DFT results

At the r²SCAN level, Hf2CN (P4/mmm) shows an enthalpy of formation of -1.56 eV/atom. At the r²SCAN level, BeSc4SiS3 (P3m1, no. 156) shows an enthalpy of formation of -1.64 eV/atom. According to r2SCANh, Sr2WO5 (Pnma, no. 62) has an enthalpy of formation of -2.94 eV/atom. In experiments on Sc2O3 (C-type (bcc), Ia-3), the formation enthalpy is -1909 kJ/mol (298.15 K). At the r²SCAN level, scandium oxide (Amm2, no. 38) shows an enthalpy of formation of -3.74 eV/atom.